compound  symmetry  case  method  γ_surf [J/m2]
V2AlN  P6_3/mmc, No. 194  (10-10)-oriented surface  r2SCAN+rVV10  2.15
CaYIn  P6_3/mmc, No. 194  (10-13)-oriented surface  DFT (r2SCAN)  0.95
Sr3Ge2Se7  P2_1/c, No. 14  (011)-oriented surface  r2SCAN+rVV10  0.53
CoTeO3  Pnma  (110) surface  DFT (r2SCAN)  0.51
Tb2Ir2Pb  C2/c, No. 15  (11-1)-oriented surface  DFT (r2SCAN)  1.11
Ti3Mo3B4  Amm2, No. 38  (102)-oriented surface  DFT (r2SCAN)  3.23
Nd3Cu4Ge4  Immm, No. 71  (001)-oriented surface  DFT (PBEsol)  1.48
Rh2Ga5  C2/c, No. 15  (11-1)-oriented surface  DFT (r2SCAN)  1.10